Formula  Space group  System  Method  Remark  Result
MnCo2 (001) surface  #63  slab thickness = 3.9 Å  PBEsol+DMFT  -  largest lasting moment of a d shell in the paramagnet 2.320 μB; largest instantaneous moment of a d shell 2.926 μB
MoIrCo3Ni3  P-4m2  -  PBEsol+DMFT  -  largest lasting moment of a d shell in the paramagnet 0.566 μB; largest instantaneous moment of a d shell 1.788 μB
Sc4RhCo2Zn  R-3m  -  PBEsol+DMFT  -  largest lasting moment of a d shell in the paramagnet 0.306 μB; largest instantaneous moment of a d shell 1.467 μB
Cr2S3Se  P3m1  neutral Se vacancy, 24-atom cell  PBEsol+DMFT  -  largest lasting moment of a d shell in the paramagnet 1.623 μB; largest instantaneous moment of a d shell 2.440 μB
RbCrSnSe4  #6  Bi dopant on a Sn site (Bi_Sn), sublattice concentration 1/4  PBEsol+DMFT  -  largest lasting moment of a d shell in the paramagnet 3.183 μB; largest instantaneous moment of a d shell 3.405 μB
RuIr4  #87  -  PBEsol+DMFT  -  largest lasting moment of a d shell in the paramagnet 0.103 μB; largest instantaneous moment of a d shell 1.562 μB; mass enhancement of the quasiparticles 1.048
Heusler NbCo2Al  #225  vanadium dopant on a Nb site, sublattice concentration 1/8  PBEsol+DMFT  -  largest lasting moment of a d shell in the paramagnet 0.597 μB; largest instantaneous moment of a d shell 1.847 μB
La4CuO7  #12  -  PBEsol+DMFT  -  largest lasting moment of a d shell in the paramagnet 0.102 μB; largest instantaneous moment of a d shell 0.747 μB
Ta3TiC4  -  (11-20)-oriented film, ~8 Å thick ({110} of the parent cubic lattice)  PBEsol+DMFT  -  largest lasting moment of a d shell in the paramagnet 0.107 μB; largest instantaneous moment of a d shell 1.532 μB; mass enhancement of the quasiparticles 1.031
β-zinc molybdenum oxide  -  Si dopant on a Zn site (Si_Zn), sublattice concentration 1/4  PBEsol+DMFT  -  largest lasting moment of a d shell in the paramagnet 0.908 μB; largest instantaneous moment of a d shell 1.657 μB
Fe2Pd6Cu (100) surface  #69  slab thickness = 3.9 Å  PBEsol+DMFT  -  largest lasting moment of a d shell in the paramagnet 3.051 μB; largest instantaneous moment of a d shell 3.145 μB
silver nickel oxide  #15  -  PBEsol+DMFT  -  largest lasting moment of a d shell in the paramagnet 1.144 μB; largest instantaneous moment of a d shell 1.527 μB; mass enhancement of the quasiparticles 4.771
La2FeAlO6  #148  neutral antisite Fe on the Al sublattice (Fe_Al), 40-atom supercell  PBEsol+DMFT  not the ground state  largest lasting moment of a d shell in the paramagnet 4.676 μB; largest instantaneous moment of a d shell 4.705 μB
ZrTiGe2Te2  P4mm  -  PBEsol+DMFT  -  largest lasting moment of a d shell in the paramagnet 0.108 μB; largest instantaneous moment of a d shell 1.617 μB; mass enhancement of the quasiparticles 1.084
RuCo2PtSi2  #99  -  PBEsol+DMFT  -  largest lasting moment of a d shell in the paramagnet 0.388 μB; largest instantaneous moment of a d shell 1.458 μB; mass enhancement of the quasiparticles 1.395
strontium cobalt tungstate (100) surface  #87  slab thickness = 5.5 Å  PBEsol+DMFT  not the ground state  largest lasting moment of a d shell in the paramagnet 2.814 μB; largest instantaneous moment of a d shell 2.863 μB